| formula | space group | theory | onset of direct absorption at 1 per μm [eV] | calculated onset above band gap [eV] | onset of direct absorption at 10 per μm [eV] | direct absorption at 589 nm [per μm] | efficiency of an ideal solar cell 0.5 μm thick by direct absorption [%] |
|---|---|---|---|---|---|---|---|
| Y₄Bi₂S₉ | P3̄c1, trigonal | r2SCAN+rVV10 shifted to the HSE06 gap | 3.16 | 0.29 | 3.23 | 0.00 | 3.0 |